{"formula": "C7H3NO6U", "sg": "P21/c", "xc": "r2SCAN+rVV10", "VB effective density of states at 300 K [cm⁻³]": 2.6e+20, "energy separation ΔE to the next valence band [eV]": 0.00}
{"formula": "Cl8CrRb3Tl3", "sg": "C2/m", "xc": "r2SCAN+U+rVV10", "VB effective density of states at 300 K [cm⁻³]": 4.7e+20, "energy separation to the next valence band of the same spin [eV]": 0.79, "E_VBM − E_VBM(opposite spin) [eV]": 1.46}
{"formula": "CrHfSnO6", "sg": "P-31c", "xc": "r2SCAN+U", "VB effective density of states at 300 K [cm⁻³]": 4.7e+20, "energy separation to the next valence band of the same spin [eV]": 0.00, "E_VBM − E_VBM(opposite spin) [eV]": 0.51}
{"formula": "Bi2CeNpO8", "sg": "P-1", "xc": "DFT-r2SCAN", "VB effective density of states at 300 K [cm⁻³]": 1.3e+20, "energy separation to the next valence band of the same spin [eV]": 0.11, "E_VBM − E_VBM(opposite spin) [eV]": 0.04}